DFT results

bare W(110), reaction MoCl5 → MoCl4* + Cl* at a full inhibitor layer of benzoic acid (bound by PhCOOH → C7H5O2* + ½ H2; 2.0 per nm²), 1.48 nm² cell, gas at 10 Pa by transition-state theory on r2SCAN+rVV10 (remark: not checked against measurements; the inhibitors move aside, over an unknown barrier; the product can fall back, so it assumes a further step that takes 1 s; with estimated vibrations) → log10(net TOF / s⁻¹) at 250 °C, without competing reactions -2.8, log10(net TOF / s⁻¹) at 400 °C, without competing reactions -2.6, log10(net TOF / s⁻¹) at 550 °C, without competing reactions -4.5
bare Ru(0001), reaction [C4H7O]* + HfI4 → I* + [C4H7O]HfI3* at a full inhibitor layer of butanal (bound by butanal → C4H7O* + ½ H2; 3.8 per nm²), 1.57 nm² cell, gas at 10 Pa by transition-state theory on r2SCAN+rVV10 (remark: not checked against measurements; from a constrained structure, not a true saddle; the product can fall back, so it assumes a further step that takes 1 s; the top may be a constrained point on the way into the layer; with estimated vibrations) → log10(net TOF / s⁻¹) at 250 °C, without competing reactions 0.8